Simulation summary

r2SCAN-D4/SMD//B3LYP-D4 with no outer waters run on the aqueous conversion of [Ge(C4H3O5)(OH)3]²⁻ (trigonal bipyramidal, singlet, ligand bound by 1 alcohol O and 1 carboxyl O) to [Ge(C4H3O5)(OH)3(H2O)]²⁻ (octahedral, singlet, ligand bound by 1 alcohol O and 1 carboxyl O), balanced by liquid water; ligand, in any protonation state: L-malate (remark: not checked against measurements) finished: ΔG° at 25 °C = 18.9 kJ/mol
ωB97M-V/SMD//B3LYP-D4 with no outer waters run on aqueous conversion of [Ga(C2H3O2)3(H2O)3] (octahedral, singlet, ligand bound by 3 carboxyl O) to [Ga(C2H3O2)3(H2O)2] (octahedral, singlet, ligand bound by 4 carboxyl O), balanced by liquid water; ligand, in any protonation state: acetate (remark: not checked against measurements) finished: ΔG° at 25 °C = -3.8 kJ/mol
PBE0-D3(BJ)/SMD//B3LYP-D4 with no outer waters run on aqueous conversion of [MoO(C3H2O4)(H2O)3] (distorted octahedral, singlet, ligand bound by 2 carboxyl O) to [Mo(C3H2O4)(OH)2(H2O)2] (octahedral, triplet, ligand bound by 2 carboxyl O), balanced by liquid water; ligand, in any protonation state: malonate (remark: not checked against measurements) finished: ΔG° at 25 °C = -13.0 kJ/mol
ωB97M-V/SMD//B3LYP-D4 with no outer waters run on the aqueous conversion of [Zr(C2H3O2)(OH)2(H2O)5]⁺ (dodecahedral, singlet, ligand bound by 1 carboxyl O) to [Zr(C2H3O2)(OH)2(H2O)2]⁺ (octahedral, singlet, ligand bound by 2 carboxyl O), balanced by liquid water; ligand, in any protonation state: acetate (remark: not checked against measurements) finished: ΔG° at 25 °C = -8.5 kJ/mol
ωB97M-V/SMD//B3LYP-D4 with no outer waters run on the aqueous conversion of [Ce(C6H4O2)2(C6H5O2)(OH)]³⁻ (roughly octahedral, doublet, ligand bound by 5 phenolic O, protonated at phenolic O) to [Ce(C6H4O2)3]³⁻ (octahedral, doublet, ligand bound by 6 phenolic O), balanced by liquid water; ligand, in any protonation state: catecholate (remark: not checked against measurements) finished: ΔG° at 25 °C = -4.8 kJ/mol
PBE0-D3(BJ)/SMD//B3LYP-D4 with no outer waters run on aqueous conversion of [Mo(C6H6O7)(OH)2(H2O)] (distorted octahedral, triplet, ligand bound by 1 alcohol OH and 2 carboxyl O, protonated at carboxyl O and coordinated alcohol O) to [MoO(C6H6O7)(H2O)3] (octahedral, singlet, ligand bound by 1 alcohol O and 1 carboxyl O, protonated at carboxyl O ×2), balanced by liquid water; ligand, in any protonation state: citrate (remark: not checked against measurements) finished: ΔG° at 25 °C = 18.6 kJ/mol
PBE0-D3(BJ)/SMD//B3LYP-D4 with no outer waters run on aqueous conversion of [TiCl(OH)3(H2O)2]⁻ (distorted octahedral, doublet) to [TiCl(OH)3]⁻ (tetrahedral, doublet), water gained or lost referenced to the liquid (remark: not checked against measurements) finished: ΔG° at 25 °C = -9.1 kJ/mol
r2SCAN-D4/SMD//B3LYP-D4 with no outer waters run on the aqueous conversion of [Cu(C5H8NO2)(H2O)4]⁺ (octahedral, doublet, ligand bound by 1 amine N and 1 carboxyl O) to [Cu(C5H8NO2)(H2O)2]⁺ (square planar, doublet, ligand bound by 1 amine N and 1 carboxyl O), balanced by liquid water; ligand, in any protonation state: L-prolinate (remark: not checked against measurements) finished: ΔG° at 25 °C = 4.6 kJ/mol
ωB97M-V/SMD//B3LYP-D4 with no outer waters run on the aqueous conversion of [WO2(C2H3O2)(OH)(H2O)2] (distorted octahedral, singlet, ligand bound by 1 carboxyl O) to [WO2(C2H4O2)(OH)2(H2O)] (octahedral, singlet, ligand bound by 1 carboxyl O, protonated at carboxyl O), balanced by liquid water; ligand, in any protonation state: acetate (remark: not checked against measurements) finished: ΔG° at 25 °C = -5.0 kJ/mol
LC-ωPBE-D3(BJ)/SMD//B3LYP-D4 with no outer waters run on aqueous conversion of [Cu(C2H3O2)3(H2O)2]⁻ (square pyramidal, doublet, ligand bound by 3 carboxyl O) to [Cu(C2H3O2)3(H2O)]⁻ (square pyramidal, doublet, ligand bound by 4 carboxyl O), balanced by liquid water; ligand, in any protonation state: acetate (remark: not checked against measurements) finished: ΔG° at 25 °C = -5.5 kJ/mol
r2SCAN-D4/SMD//B3LYP-D4 with no outer waters run on aqueous conversion of [Sn(C2H3N3)2(H2O)3]²⁺ (roughly square pyramidal, singlet, ligand bound by 2 ring N, protonated at ring N ×2) to [Sn(C2H3N3)2(H2O)]²⁺ (trigonal pyramidal, singlet, ligand bound by 2 ring N, protonated at ring N ×2), balanced by liquid water; ligand, in any protonation state: 1,2,4-triazole (remark: not checked against measurements) finished: ΔG° at 25 °C = 2.7 kJ/mol
PBE0-D3(BJ)/SMD//B3LYP-D4 with no outer waters run on the aqueous conversion of [TeO2(H3SiO4)(OH)3]²⁻ (octahedral, singlet, ligand bound by 1 O, protonated at O ×3) to [TeO3(H3SiO4)(OH)]²⁻ (trigonal bipyramidal, singlet, ligand bound by 1 O, protonated at O ×3), balanced by liquid water; ligand, in any protonation state: silicate (remark: not checked against measurements) finished: ΔG° at 25 °C = 5.9 kJ/mol